Simulation summary

At the LAK ΔSCF on r²SCAN geometries level, an In atom (with a share of the trapped electrons; neighbours O at 2.12, 2.20 and 2.20 Å; nearest metal In at 2.88 Å; 5.23 Å from the defect) at interstitial H (charge -1; as a hydroxyl; nearest metals In at 2.5 Å, Ga at 2.5 Å, Ga at 2.6 Å, Zn at 2.6 Å and In at 3.1 Å) in low-density a-InGaZnO$_4$ (ρ = 5.53 g/cm³) (remark: not checked against measurements; a learned potential made the glass; metals trap two of the electrons, and in HSE06 such forms are almost never as stable as charge +1; includes a lasting rearrangement of the glass; without the cell's charged background, about 0.2 eV higher per unit of positive charge) shows an In 3d core-level binding energy shift relative to the In average in the defect-free film of -0.36 eV.